compound  symmetry  method  result
tetragonal Ir2MoSi  P4/mmm  DFT (r2SCAN)  total magnetic moment per atom 0.00 Bohr magnetons per atom
orthorhombic KSn3As3  Pnma  r2SCAN+rVV10  C11 32.1 GPa; C12 22.2 GPa; C13 10.6 GPa; C22 80.9 GPa; C23 10.9 GPa; C33 31.5 GPa
ζ′-Au5Sn  -  DFT (r2SCAN)  ρλ along the worst axis 15.5 ×10⁻¹⁶ Ω m²
Cs2KAl3F12  R-3m  DFT (r2SCAN)  mean Bader effective charge QB of Cs 0.94 e; mean Bader effective charge QB of K 0.90 e; mean Bader effective charge QB of Al 2.64 e; mean Bader effective charge QB of F -0.89 e